First-principles data

Crystal; Symmetry; System; Theory; Remark; Result
tetragonal La₂O(CO₃)₂; P4₂/m; -; r2SCAN+rVV10; -; theoretical band-gap energy 4.25 eV
monoclinic Y₃RhC₄; C2/m; -; r2SCAN+rVV10; -; "ρ 5.76 g/cm³; ΔE vs. competing phases 111 meV atom⁻¹; cohesive energy E_c 6.64 eV per atom; density of states at the Fermi level 0.26 per eV per atom"
tetragonal LiTh₂I₃; I4/mmm; -; r2SCAN+rVV10; the magnetic order is undecided; total magnetic moment per atom 0.09 μB/atom
rhombohedral V₅Mn₄Fe; R3̄m; -; r2SCAN; -; average volume per atom 13.3 Å³ per atom
alpha-Sm₂Mo₃O₁₂; -; -; HSE06; 4f moments left out; total magnetic moment per atom 0.00 μB/atom
monoclinic Sr₅Ga₆O₁₄; P2₁/c; -; r2SCAN; -; average volume per atom 14.5 Å³ per atom
trigonal CaMgAsI; P3m1; -; r2SCAN+rVV10; -; ΔH_f -1.33 eV per atom
Al3RuO6; C2; -; HSE06; -; theoretical band-gap energy 1.93 eV
cubic Fe₂In₂O₇; Fd3̄m; -; r2SCAN; -; ΔH_f -1.60 eV per atom
tetragonal TiV₄MnRu₂; P4/mmm; (102) facet; r2SCAN; -; vacuum work function 3.78 eV
orthorhombic Fe₃Ni; Cmmm; (001) facet; r2SCAN; -; surface energy per unit area 2.45 J/m^2
Hf5Pb2B8; R-3m; -; r2SCAN; -; ΔH_f -0.83 eV per atom
Y3MoO7; C2221; -; r2SCAN+U; -; average volume per atom 13.1 Å³ per atom
tetragonal AlTiO₃F; P4₂/m; -; HSE06; -; theoretical minimum vertical gap between the valence and conduction bands 4.01 eV
tetragonal BaNi₂B₂; I4/mmm; -; PBEsol; -; average volume per atom 14.7 Å³ per atom
tetragonal Fe₄B; P4̄2₁c; (111) facet; r2SCAN; -; surface energy per unit area 2.41 J/m^2